Crystal  Space group  Case  Theory  Substitution energy [eV]
RbKTiCl₆  F4̄3m  antimony at the titanium position, 1/4 substitution  SevenNet-0 (machine-learned potential)  4.22